First-principles data

When CsYS2 (space group R3m) is calculated with HSE06 hybrid DFT, the magnetic moment per atom is 0.00 μB/atom.
We ran r2SCAN meta-GGA on SnAs2 (space group P-3m1) and found that its mean atomic volume is 22.5 A^3/atom.
We ran DFT (PBE) on Ca3La2Ir3O12 (space group P-62m) and found that its formation energy per atom is -2.11 eV/atom.
We ran DFT (PBE) on RbICl (space group I4/mmm) and found that its magnetic moment per atom is 0.00 μB/atom.
When RbF3 (space group I4/mcm) is calculated with PBE0, the magnetic moment per atom is 0.00 μB/atom.
We ran r2SCAN meta-GGA on NaLi2AlH6 (space group R3) and found that its ρ is 1.26 g/cm^3, its E_hull (compound itself excluded from the hull) is 21 meV/atom and its atomization energy per atom is 2.48 eV/atom.
We ran r2SCAN+U on Cr(SO4)F (space group C2/c) and found that its ρ is 3.35 g/cm^3.
We ran DFT (PBE) on La2Ni2O5 (space group P4_2/m) and found that its calculated electronic band gap is 0.63 eV.
We ran r2SCAN meta-GGA on CsKSi2 (space group C2/c) and found that its ρ is 2.57 g/cm^3, its E_hull (compound itself excluded from the hull) is 18 meV/atom and its atomization energy per atom is 2.85 eV/atom.
When La6Ni4O13 (space group Amm2) is calculated with r2SCAN+U, the magnetic moment per atom is 0.00 μB/atom.
When SrI2 (space group Pnma) is calculated with HSE06+D3, the calculated minimum direct energy gap is 4.60 eV, the ρ is 4.69 g/cm^3 and the E_hull (compound itself excluded from the hull) is -694 meV/atom. In experiments on SrI2 (Pbca), the density is 4549 kg/m³ (298 K).
When Ca2ZnAs2 (space group Cmc2_1) is calculated with r2SCAN meta-GGA, the mean atomic volume is 23.7 A^3/atom.
We ran r2SCAN meta-GGA on Fe2O(AsO4) (space group C2/m) and found that its calculated electronic band gap is 0.23 eV.
We ran r2SCAN+rVV10 on PbTiO3 (space group R-3) and found that its calculated minimum direct energy gap is 2.78 eV.
When CoCrVO5 (space group C2/c) is calculated with r2SCAN+U, the ρ is 4.25 g/cm^3.
We ran r2SCAN meta-GGA on KCuAsO4 (space group Cc) and found that its magnetic moment per atom is 0.14 μB/atom.